DFT results

monoclinic As₂Se₃, As-site Hf, 4e position, CN = 3 (Se), average neighbour distance 2.42 Å | HSE06 | minimum Hf–Se interatomic distance in charge state +1: 2.51 angstrom | displacement of Hf from the lattice site in charge state +1: 0.63 angstrom | minimum Hf–Se interatomic distance in charge state 0: 2.60 angstrom | displacement of Hf from the lattice site in charge state 0: 0.72 angstrom | minimum Hf–Se interatomic distance in charge state -1: 2.60 angstrom | displacement of Hf from the lattice site in charge state -1: 0.67 angstrom